Simulation summary

At the r²SCAN level, a neutral missing nitrogen atom (site 4 of 4) in ordered Ge1.5Si1.5N4 [C2] (28 atoms/cell) shows a net μ_spin per cell of 1 μ_B and a maximum local spin moment of 0.212 μ_B.
According to GGA-PBEsol, a neutral missing nitrogen atom (site 3 of 8) in ordered Si0.5Ge2.5N4 [Pm] (28 atoms/cell) (remark: doubtful) has a net μ_spin per cell of 0.165 μ_B and a maximum local spin moment of 0.028 μ_B.